Calculated properties

With r2SCAN-D4//PBE0-D3(BJ), we obtain for the gas-phase reaction GeMe4 + HF → GeMe3F + CH4 (remark: not checked against measurements; the barrier from the reactants' complex may be much higher) a ΔH‡ (298 K), one step, relative to separated reactants of 122.8 kJ/mol.
With PBE0-D3(BJ), we obtain for the gas-phase reaction TeBr2 + NH3 → TeBr(NH2) + HBr (remark: not checked against measurements; the barrier from the reactants' complex may be much higher) a ΔH‡ (298 K), one step, relative to separated reactants of 97.7 kJ/mol and an Eyring activation entropy of one step at 298 K and 1 bar, with separated reactants as reference of -145 J/(mol K).
Calculations on the gas-phase reaction MoOF4 + B(OH)(OSiH3)2 → MoO(OB(OSiH3)2)F3 + HF (second reactant: a molecular model of boron's hydroxyl; surface modeled: silica) with PBE0-D3(BJ)//ωB97X-D3(BJ) (remark: not checked against measurements) yield a singlet TS enthalpy relative to isolated reactants (T = 298 K) of 26.6 kJ/mol.
With ωB97M-V//PBE0-D3(BJ), we obtain for the gas-phase reaction Al(dmap)Cl2 → Al(CH3)Cl2 + CH3N(CH3)CH2CHO (dmap: 1-dimethylamino-2-propoxide) (remark: this method missed its lab check on main-group barriers; the saddle lies below the separated products) a one-step enthalpy of activation, 298 K of 284.1 kJ/mol.
With PBE0-D3(BJ), we obtain for the gas-phase reaction BMe2(nBu) → BHMe2 + C4H8 (C4H8: 1-butene) (remark: the same calculation in ωB97M-V missed its lab check; the saddle lies below the separated products) a Δ‡H at 298 K (one step) of 135.3 kJ/mol and an entropy of activation at 298 K and 1 bar (one step) of -26 J/(mol K).
Calculations on the gas-phase reaction Zn(vinyl)Cl → ZnHCl + C2H2 with PBE0-D3(BJ) (remark: not checked against measurements) yield a Δ‡H at 298 K (one step) of 258.4 kJ/mol and an entropy of activation at 298 K and 1 bar (one step) of 0 J/(mol K).
With ωB97M-V//ωB97X-D3(BJ), we obtain for the gas-phase protolysis Ru(dmpd)2 + HCOOH → Ru(HCOO)(dmpd) + Hdmpd (Hdmpd: 2,4-dimethyl-1,3-pentadiene, dmpd: 2,4-dimethylpentadienyl) (remark: this method missed its lab check on activation energies; the saddle lies below the separated products; part of the path wasn't followed, so the barrier may be higher) a singlet TS enthalpy relative to isolated reactants (T = 298 K) of 35.0 kJ/mol.
With r2SCAN-D4//ωB97X-D3(BJ), we obtain for the gas-phase addition MoOCl4 + H2 → MoH(OH)Cl4 (remark: not checked against measurements) a singlet TS enthalpy relative to isolated reactants (T = 298 K) of 207.8 kJ/mol.
Calculations on the gas-phase reaction La(dmap)3 + H2O → La(OH)(dmap)2 + Hdmap (dmap: 1-dimethylamino-2-propoxo) with ωB97M(2)//PBE0-D3(BJ) (remark: not checked against measurements; the saddle lies below the separated products; the reactants first form a complex; the barrier from the reactants' complex may be much higher) yield a ΔH‡ (298 K), one step, relative to separated reactants of -59.0 kJ/mol.
Calculations on H + RhH(CO)4 → H2 + Rh(CO)4 (abstraction, gas phase) with PBE0-D3(BJ)//ωB97X-D3(BJ) (remark: the same calculation in ωB97M-V missed its lab check on activation energies) yield an enthalpy of the doublet transition state relative to the separated reactants at 298 K of -4.8 kJ/mol.
With ωB97M(2)//PBE0-D3(BJ), we obtain for the gas-phase reaction GaCl2(NMe2) → GaHCl2 + MeN=CH2 (remark: not checked against measurements) a Δ‡H at 298 K (one step) of 187.0 kJ/mol.
With PBE0-D3(BJ), we obtain for the gas-phase reaction Te(NEtMe)2 + NH3 → Te(NH2)(NEtMe) + HNEtMe (remark: not checked against measurements; the barrier from the reactants' complex may be much higher) a ΔH‡ (298 K), one step, relative to separated reactants of 61.3 kJ/mol and an Eyring activation entropy of one step at 298 K and 1 bar, with separated reactants as reference of -154 J/(mol K).
With ωB97M(2)//ωB97M-V, we obtain for the gas-phase reaction CoHI → Co + HI (remark: not checked against measurements; the saddle lies below the separated products; spin-orbit coupling is treated only roughly) a Δ‡H at 298 K (one step) of 205.2 kJ/mol.
With ωB97M(2)//PBE0-D3(BJ), we obtain for the gas-phase reaction Sb(SiMe3)3 + NH3 → Sb(SiMe3)2(NH2) + SiHMe3 (remark: not checked against measurements; the barrier from the reactants' complex may be much higher) a ΔH‡ (298 K), one step, relative to separated reactants of 246.8 kJ/mol.
With r2SCAN-D4//PBE0-D3(BJ), we obtain for the gas-phase reaction SiH3(NMe2) + HF → SiH3F + HNMe2 (remark: not checked against measurements; the barrier from the reactants' complex may be much higher) a ΔH‡ (298 K), one step, relative to separated reactants of -7.4 kJ/mol.
Calculations on the homogeneous gas reaction WO2Cl2 + CH3OH → WO(CH3O)(OH)Cl2 (addition route) with CCSD(T)//ωB97X-D3(BJ) (remark: not checked against measurements; its basis overbinds saddles with such heavy atoms, so the barrier is probably too low) yield a singlet TS enthalpy relative to isolated reactants (T = 298 K) of 41.7 kJ/mol.
With ωB97M-V//PBE0-D3(BJ), we obtain for the gas-phase reaction GaCl2(NHiPr) → GaCl2(NH2) + propene (remark: not checked against measurements; the program warned about an electronic state) a Δ‡H at 298 K (one step) of 328.8 kJ/mol, a single-step Gibbs free energy barrier at 298 K and 1 bar of 327 kJ/mol, a single-step Gibbs free energy barrier at 500 K and 1 bar of 326 kJ/mol and a single-step Gibbs free energy barrier at 700 K and 1 bar of 325 kJ/mol.
Calculations on the gas-phase oxidative addition Ir(hfac)(CO)2 + H2 → IrH2(hfac)(CO)2 (hfac: hexafluoroacetylacetonate) with r2SCAN-D4//ωB97X-D3(BJ) (remark: the same calculation in ωB97M-V missed its lab check on activation energies) yield a singlet TS enthalpy relative to isolated reactants (T = 298 K) of 87.8 kJ/mol.
Calculations on the gas-phase reaction AlCl2(NHiPr) → AlHCl2 + HN=CMe2 with r2SCAN-D4//PBE0-D3(BJ) (remark: not checked against measurements; the saddle lies below the separated products) yield a Δ‡H at 298 K (one step) of 110.9 kJ/mol.
With ωB97M-V, we obtain for the gas-phase reaction CdH2 → Cd + H2 (remark: not checked against measurements; spin-contaminated) a Δ‡H at 298 K (one step) of 312.7 kJ/mol, a single-step Gibbs free energy barrier at 298 K and 1 bar of 306 kJ/mol, a single-step Gibbs free energy barrier at 500 K and 1 bar of 301 kJ/mol, a single-step Gibbs free energy barrier at 700 K and 1 bar of 296 kJ/mol and an entropy of activation at 298 K and 1 bar (one step) of 24 J/(mol K).
Calculations on the gas-phase reaction HfCp(NMe2)3 + NH3 → Hf(NH2)(NMe2)3 + CpH with r2SCAN-D4//PBE0-D3(BJ) (remark: not checked against measurements; the barrier from the reactants' complex may be much higher) yield a ΔH‡ (298 K), one step, relative to separated reactants of 102.1 kJ/mol.
With CCSD(T)//PBE0-D3(BJ), we obtain for the gas-phase reaction MoHF4 → MoF3 + HF (remark: not checked against measurements; the products need a change of spin) a Δ‡H at 298 K (one step) of 148.6 kJ/mol.
With PBE0-D3(BJ), we obtain for the gas-phase reaction Ti(C5Me5)H(OMe)2 → Ti(C5Me5)(OMe) + MeOH (remark: not checked against measurements; the saddle lies below the separated products; the products need a change of spin) a Δ‡H at 298 K (one step) of 219.8 kJ/mol and an entropy of activation at 298 K and 1 bar (one step) of 1 J/(mol K).
Calculations on the gas-phase reaction cyclo[CH(SiCl3)CHCHCHCH] → cyclo[C(SiCl2)CHCHCHCH] + HCl with RPBE//PBE0-D3(BJ) (remark: the same calculation in ωB97M-V missed its lab check on main-group barriers) yield a one-step enthalpy of activation, 298 K of 251.1 kJ/mol.
Calculations on the protonolysis reaction TiCl4 + (CH3)2NNH2 → Ti(CH3N(CH3)NH)Cl3 + HCl in the gas phase with PBE0-D3(BJ)//ωB97X-D3(BJ) (remark: the same calculation in ωB97M-V missed its lab check on activation energies) yield a singlet TS enthalpy relative to isolated reactants (T = 298 K) of 0.7 kJ/mol.
With ωB97M-V//ωB97X-D3(BJ), we obtain for gas-phase H2O oxidative addition at the iridium center of [Ir(acac)(CO)] affording [IrH(acac)(OH)(CO)] (acac: acetylacetonate) (remark: this method missed its lab check on activation energies) a singlet TS enthalpy relative to isolated reactants (T = 298 K) of -46.4 kJ/mol.
Calculations on the ligand-exchange pathway from SiH2I2 + AlH3 to SiH3I + AlH2I in the gas phase with PW6B95-D3(BJ)//ωB97X-D3(BJ) (remark: not checked against measurements) yield a singlet TS enthalpy relative to isolated reactants (T = 298 K) of -11.9 kJ/mol.
With PBE0-D3(BJ)//ωB97X-D3(BJ), we obtain for the vapor-phase oxidative addition (OA) step RhH(CO)3 + NH3 → RhH2(NH2)(CO)3 (remark: the same calculation in ωB97M-V missed its lab check on activation energies) a singlet TS enthalpy relative to isolated reactants (T = 298 K) of 150.6 kJ/mol.
With ωB97M-V//ωB97X-D3(BJ), we obtain for the gas-phase reaction Hf(CH3O)3Cp + cyclo[OSiH2OSiH2OSiH2] → Hf(OSiH2OSiH2OSiH2OCH3)(CH3O)2Cp (second reactant: a molecular model of a siloxane ring of three Si; surface modeled: silica) (remark: not checked against measurements) a singlet TS enthalpy relative to isolated reactants (T = 298 K) of -41.9 kJ/mol.
With ωB97M-V//PBE0-D3(BJ), we obtain for the gas-phase reaction SeH(NHMe) → Se + MeNH2 (remark: not checked against measurements; the products need a change of spin) a Δ‡H at 298 K (one step) of 149.3 kJ/mol, a single-step Gibbs free energy barrier at 298 K and 1 bar of 150 kJ/mol, a single-step Gibbs free energy barrier at 500 K and 1 bar of 151 kJ/mol and a single-step Gibbs free energy barrier at 700 K and 1 bar of 152 kJ/mol.
Calculations on the gas-phase reaction MoO2Br2 + Si(NH2)4 → MoO2(NHSi(NH2)3)Br + HBr (second reactant: a molecular model of an amino group; surface modeled: silicon nitride) with ωB97M-V//ωB97X-D3(BJ) (remark: not checked against measurements; the saddle lies below the separated products; another of the model's groups binds in the highest saddle, which may lie too low) yield a singlet TS enthalpy relative to isolated reactants (T = 298 K) of -7.1 kJ/mol.
Calculations on the gas-phase reaction CaEt2 → CaHEt + C2H4 with ωB97M(2)//PBE0-D3(BJ) (remark: not checked against measurements; the saddle lies below the separated products) yield a Δ‡H at 298 K (one step) of 77.1 kJ/mol.